## ScCuOS (R3̄m, no. 166)
r2SCAN results
calculated bandgap energy: 1.4 eV